Simulation summary

brownmillerite Ba₂In₂O₅, under uniaxial strain of -2.25% in the [100] direction, other dimensions fixed by PET-MAD-S 1.6 (machine-learned potential) → energy relative to the unstrained structure 4.406 meV per atom, uniaxial stress (tension positive) -3.727 GPa
alpha-Mg₂SiO₄, ε_[100] = -0.8%, uniaxial by SevenNet-0 (machine-learned potential) → energy relative to the unstrained structure 0.314 meV per atom, uniaxial stress (tension positive) -1.179 GPa
GaAlPSb (R3m, No. 160), +3% isotropic strain within the (10-10) plane by DFT (PBEsol) → energy relative to the unstrained structure 17.57 meV per atom, mean biaxial stress (tension positive) 3.693 GPa
CaMoO₃ (Cmcm, No. 63), (001) biaxial strain, ε∥ = -4.5%, ε⊥ = 0 by PET-OMat-S (machine-learned potential) (remark: doubtful: it relaxed to a cell whose proportions differ from the given one's by over 8%) → energy relative to the unstrained structure 54.28 meV per atom, mean biaxial stress (tension positive) -17.59 GPa
MnP-type PtGe (Pnma, No. 62), +2.25% shear, axes [001] and [010] by SevenNet-l3i5 (machine-learned potential) → energy relative to the unstrained structure 0.666 meV per atom, σ_shear 0.551 GPa
BaPbZr₂O₆ (Pmm2, No. 25), (001) biaxial strain, ε∥ = -3%, ε⊥ = 0 by DFT (PBEsol) → energy relative to the unstrained structure 31.75 meV per atom, mean biaxial stress (tension positive) -11.92 GPa
ZrTi₃O₈ (C2/m, No. 12), -2% isotropic strain within the (001) plane by DFT-LDA → energy relative to the unstrained structure 8.382 meV per atom, mean biaxial stress (tension positive) -6.204 GPa
Janus PtSSe (P3m1), +1.6% biaxial strain in the (0001) plane by PBE+D3(BJ) → energy relative to the unstrained structure 6.270 meV per atom, mean biaxial stress (tension positive) 3.435 GPa